First-principles data

optB88-vdW//rev-vdW-DF2 gives the reaction CH2CHCH2* → CH2CHCH* + H* on Ni(111) (remark: the same calculation in rev-vdW-DF2 missed its lab check) an activation barrier from the adsorbed reactant of 0.60 eV. r²SCAN+rVV10//rev-vdW-DF2 gives the reaction CH3C(CH3)NCH* → CH3C(CH2)NCH* + H* on Si-terminated CoSi2(111) (remark: the same calculation in rev-vdW-DF2 missed its lab check) an activation barrier from the adsorbed reactant of 1.04 eV. RPBE//rev-vdW-DF2 predicts that the reaction CHCC* → CHC* + C* on Ir(211) has an activation barrier from the adsorbed reactant of 1.25 eV. rev-vdW-DF2 gives the reaction acac* → CH3CCHC(CH3)O* + O* on Al-terminated RuAl(100) (acac: acetylacetonate) (remark: this method missed its lab check) an activation barrier from the adsorbed reactant of 0.65 eV. rev-vdW-DF2 gives Mo(CH2CCH2)* → Mo* + CH2CCH2* on the Mo(321) surface (remark: this method missed its lab check) an activation barrier from the adsorbed reactant of 0.85 eV. rev-vdW-DF2 predicts that the loss of the CH3C(CH2)(CH3)N ligand from Ta(CH3C(CH2)(CH3)N)* to give Ta* + CH3C(CH2)(CH3)N* on the Al termination of Al3Ta(110) (remark: this method missed its lab check; the surface itself rearranges) has an activation barrier from the adsorbed reactant of 2.09 eV. rev-vdW-DF2 gives the reaction Ru(chd)(CO)3* → Ru(chd)(CO)2* + CO* on Ru(0001) precovered with 7.5 O per nm² (1.59 nm² cell, chd: 1,3-cyclohexadiene) (remark: this method missed its lab check on clean surfaces' barriers) an activation barrier from the adsorbed reactant of 0.42 eV, an energy of the transition state relative to the gas-phase reactant of -2.19 eV and an energy of the transition state less that on the clean surface, both relative to the gas of 1.34 eV. r²SCAN+rVV10//rev-vdW-DF2 gives the reaction Al(iPr-amd)(CH3)2* → Al(iPr-amd)(CH3)* + CH3* on Al-terminated θ-CuAl2(001) (iPr-amd: N,N'-diisopropylacetamidinate) (remark: the same calculation in rev-vdW-DF2 missed its lab check; the barrier may be too low, as DFT didn't follow the whole path) an activation barrier from the adsorbed reactant of 0.37 eV and an energy of the transition state relative to the gas-phase reactant of -0.76 eV. r²SCAN+rVV10//rev-vdW-DF2 predicts that the decomposition of surface-bound CH3N(CH3)CH2CHN(CH3)CH3 to surface-bound CH3N(CH3)CHCHN(CH3)CH3 and hydrogen adatom on Co(0001) (remark: the same calculation in rev-vdW-DF2 missed its lab check) has an activation barrier from the adsorbed reactant of 0.51 eV. r²SCAN+rVV10//rev-vdW-DF2 predicts that SiI3OH* → SiI2OH* + I* on the Mo/Si-terminated (110) surface of tetragonal MoSi2 (remark: the same calculation in rev-vdW-DF2 missed its lab check; the barrier may be too low, as DFT didn't follow the whole path) has an activation barrier from the adsorbed reactant of 0.12 eV and an energy of the transition state relative to the gas-phase reactant of -2.77 eV. RPBE//rev-vdW-DF2 predicts that Cl loss from Ta(NH3)Cl3* to give Ta(NH3)Cl2* and Cl* on the N-terminated (10-11) facet of epsilon-TaN has an activation barrier from the adsorbed reactant of 0.14 eV. rev-vdW-DF2 predicts that the step c-[C(CH2CH3)(SiH)CHCHCHCH](ad) → c-[C(CH2CH3)(Si)CHCHCHCH](ad) + H(ad) on the Si-terminated (011) facet of IrSi (b < a < c) (remark: this method missed its lab check) has an activation barrier from the adsorbed reactant of 0.28 eV. RPBE//rev-vdW-DF2 predicts that the decomposition of adsorbed Mo(NH2)(HF)F2 to adsorbed Mo(NH2)F2 and HF over the Mo/N-terminated (001) surface of β-Mo2N has an activation barrier from the adsorbed reactant of 0.06 eV. RPBE//rev-vdW-DF2 gives H scission step BHOC(CH3)(CHC(CH3)(O))* → BOC(CH3)(CHC(CH3)(O))* + H* on the (111) facet of Rh an activation barrier from the adsorbed reactant of 0.01 eV. r²SCAN+rVV10//rev-vdW-DF2 gives the decomposition of surface-bound SiCl2OCH3 to surface-bound CH3O and SiCl2 on silicon-terminated TaSi2(10-12) (remark: the same calculation in rev-vdW-DF2 missed its lab check) an activation barrier from the adsorbed reactant of 0.49 eV. rev-vdW-DF2 predicts that NHNH(ads) → NHN(ads) + H(ads) on HfN(100) with mixed Hf/N termination (remark: this method missed its lab check; the program warned about an electronic state) has an activation barrier from the adsorbed reactant of 1.30 eV and an energy of the transition state relative to the gas-phase reactant of -1.77 eV.